As_2O≡Ga• centre near the interface of Al₂O₃ on cation-terminated In₀.₅Ga₀.₅As(001), 0.5 Å into the In0.5Ga0.5As from interface 1, the upper cation-terminated (001) face of In0.5Ga0.5As against Al2O3, total charge +1, reaction: Ga-H + H on an anion → bare Ga + H2
functional: r²SCAN
remark: one path at one site in one model; not checked against measurements
energy of the initial state relative to the neutral dangling bond alone, H2 in the gas and a hole at the valence edge of In0.5Ga0.5As: -1.05 eV
energy of the transition state relative to the neutral dangling bond alone, H2 in the gas and a hole at the valence edge of In0.5Ga0.5As: -0.40 eV
energy of the final state relative to the neutral dangling bond alone, H2 in the gas and a hole at the valence edge of In0.5Ga0.5As: -0.61 eV